According to r²SCAN, YNbCo in Pnma has a net magnetic moment μ of 0.00 Bohr magnetons per atom.
At the r²SCAN level, the zirconium oxide Zr3O in No. 52 shows a net magnetic moment μ of 0.00 Bohr magnetons per atom.
According to r2SCAN+rVV10, Mg2VSe4F in Pm has a formation energy from the elements of -1.49 eV atom⁻¹.
According to r²SCAN, Np2Pt2Bi intermetallic in No. 127 has a largest atom-resolved magnetic moment of 3.63 μB, a saturation magnetic polarisation J_s of 0.00 T, a modulus of the electron spin polarization P(E_F) of 0.00 % and a min(E_non-FM) − E_FM of -19 meV per magnetic atom.
According to r²SCAN, the (01-18) surface of hafnium tungsten carbide HfW4C5 in No. 166 has a surface energy of 2.98 J m⁻².
At the r2SCAN+U level, the magnesium indium molybdenum oxide MgInMoO4 in No. 74 shows a formation energy from the elements of -2.24 eV atom⁻¹.
According to PBEsol, the lutetium cobalt carbide LuCoC in No. 14 has a computed VBM–CBM gap of 0.00 eV.
According to r²SCAN, Sr3O2(SO4) in P-1 has an atomic volume of 16.5 Å3/atom.
According to r²SCAN, the strontium lanthanum tin telluride SrLa2SnTe2 in No. 164 has a computed VBM–CBM gap of 0.00 eV.
At the r²SCAN level, the niobium iron boride NbFeB in No. 189 shows a largest atom-resolved magnetic moment of 1.82 μB, a saturation magnetic polarisation J_s of 0.13 T, a modulus of the electron spin polarization P(E_F) of 28 % and a min(E_non-FM) − E_FM of -128 meV per magnetic atom.
According to r²SCAN, CaYCuO3 in P21/m has a formation energy from the elements of -2.74 eV atom⁻¹.
At the r2SCAN+rVV10 level, NaReSiO6 in No. 2 shows a formation energy from the elements of -2.31 eV atom⁻¹.
At the r²SCAN level, Na2WSe3S in No. 62 (without spin polarization) shows a formation energy from the elements of -0.86 eV atom⁻¹.
According to r2SCAN+rVV10, Li4Pm2TlIn intermetallic in No. 123 has a compression modulus of 46 GPa.
According to HSE06, K2Ge2Te3 in No. 198 has a computed minimum direct band gap of 2.24 eV and a bandgap calculated with spin–orbit coupling (SOC) of 2.10 eV.
At the HSE06 fit to orders level, La2AcMnPO3Te in P4/nmm (transition: Néel) shows a mean-field Néel temperature T_N from HSE06 energy mapping of 1165 K, a HSE06 Weiss constant from a fit to ordered spin states of -2172 K, a magnon bandwidth W from a fit to HSE06 energies of magnetic configurations of 120 meV and a spin-wave velocity (HSE06, total-energy mapping) of 33.3 km s⁻¹.